DFT results

magnesium cadmium zinc oxide Mg2CdZn4O7 (R3m), neutral zinc vacancy (site 3 of 4), 42-atom cell, from the pure elements by DFT (r2SCAN) => ΔEf 6.05 eV
scandium silver tin selenide ScAgSn2Se4 (P2/m), neutral tin vacancy (site 1 of 2), 32-atom cell, from the pure elements by DFT (r2SCAN) => ΔEf -0.71 eV